Calculated properties

Q: What does r²SCAN give for YTaB4 (Pbam)?
A: The photon-energy span of the hyperbolic band is 0.00 eV, the C*ab is 1, the L* value is 73, the CIELAB red–green component is 0.00, the yellowness (b*) is 0.7 and the smallest eigenvalue of the plasma frequency tensor is 1.68 eV.

Q: What does r2SCAN+rVV10 give for BaRhPb (Pnma)?
A: The ΔEf is -0.45 eV/atom.

Q: What does Boltzmann equation in r2SCAN+U give for NaMnSi2O6 (C2/c) (remark: without scattering by spins)?
A: The κ_lat anisotropy (most conductive over least conductive direction) at room temperature calculated with r2SCAN+U is 1.61, the lattice thermal conductivity along the least conductive direction at room temperature (r2SCAN+U) is 6.37 W m⁻¹ K⁻¹ and the orientation-averaged phonon thermal conductivity at room temperature from r²SCAN+U Boltzmann transport calculations is 7.98 W m⁻¹ K⁻¹.

Task: estimate the r²SCAN result for the (112) surface of DyCu4Zn2 (I4/mmm).
Answer: surface energy σ 1.45 J/m2